DFT results

Within DFT-r2SCAN, Na2 O6 Rb4 (space group No. 71) is found to have a density of 3.37 g/cm³, an energy relative to the most stable decomposition products of 68 meV/atom and an atomization energy per atom of 2.93 eV per atom.
Within r2SCAN+rVV10, As2 Pd2 Rb1 (space group No. 62) is found to have a density of 6.12 g/cm³, an energy relative to the most stable decomposition products of 12 meV/atom, an atomization energy per atom of 3.67 eV per atom and an electronic density of states at the Fermi level N(E<sub>F</sub>) of 0.31 per eV per atom.
In experiments on Cs2 I6 La1 Li1 (elpasolite, Fm-3m), the density is 4.3 g/cm³ (approximate value, Ce-doped). Cs2 I6 La1 Li1 (space group No. 164) was studied in r2SCAN+rVV10, where its density equals 4.46 g/cm³, its energy relative to the most stable decomposition products equals 13 meV/atom and its atomization energy per atom equals 3.31 eV per atom.
Cd2ZnGe3O9 (space group P-3) was studied in DFT-r2SCAN, where its density equals 6.66 g/cm³, its energy relative to the most stable decomposition products equals 19 meV/atom and its atomization energy per atom equals 4.39 eV per atom.
Cl2 N1 Zr2 (space group No. 164) was studied in r2SCAN+rVV10, where its density equals 4.97 g/cm³, its energy relative to the most stable decomposition products equals -3 meV/atom, its atomization energy per atom equals 5.91 eV per atom and its electronic density of states at the Fermi level N(E<sub>F</sub>) equals 0.21 per eV per atom.
When BeSiN2 (Pna21) is measured, the density is 3.24 g/cm³ (298 K, X-ray). orthorhombic BeSiN2 (space group Pna21) was studied in DFT-r2SCAN, where its density equals 3.24 g/cm³, its energy relative to the most stable decomposition products equals -143 meV/atom and its atomization energy per atom equals 5.91 eV per atom.
Bi1 Cs2 F6 Rb1 (space group No. 14) was studied in DFT-r2SCAN, where its density equals 4.80 g/cm³, its energy relative to the most stable decomposition products equals -5 meV/atom and its atomization energy per atom equals 3.81 eV per atom.
Within r2SCAN+rVV10, Ir1 Sc1 Sn1 (space group No. 62) is found to have a density of 10.24 g/cm³, an energy relative to the most stable decomposition products of 81 meV/atom, an atomization energy per atom of 5.89 eV per atom and an electronic density of states at the Fermi level N(E<sub>F</sub>) of 0.18 per eV per atom.
Within DFT-r2SCAN, O6 Sn2 Zr1 (space group No. 58) is found to have a density of 6.33 g/cm³ and an atomization energy per atom of 5.72 eV per atom.
In experiments on Al1 Br3 (P21/c), the cohesive energy is 2.95 eV per atom (heats of formation). In experiments on Al1 Br3 (monoclinic, P21/c), the density is 3.2 g/cm³ (298 K). Al1 Br3 (space group No. 44) was studied in r2SCAN+rVV10, where its density equals 3.57 g/cm³, its energy relative to the most stable decomposition products equals 45 meV/atom and its atomization energy per atom equals 3.25 eV per atom.
Within DFT-PBEsol, Al1 Nb2 Re1 (space group No. 225) is found to have a density of 10.27 g/cm³ and an electronic density of states at the Fermi level N(E<sub>F</sub>) of 1.11 per eV per atom.
MgCrO4 (space group Cmcm) was studied in DFT-r2SCAN, where its density equals 3.22 g/cm³, its energy relative to the most stable decomposition products equals -82 meV/atom and its atomization energy per atom equals 5.04 eV per atom.